Calculated properties

- AlGaNP in Pmn2$_{1}$: rev-vdW-DF2 ΔH$_{f}$ -0.5 eV/atom